According to PET-OMat-S (machine-learned potential), ZrMo3V2N6 (No. 156) has a lowest optical phonon at the zone centre (negative if imaginary) of 93.68 cm⁻¹.

According to r²SCAN+D4, Ag2InGaO4 (P-3m1) has a volume of 13 Å³ per atom.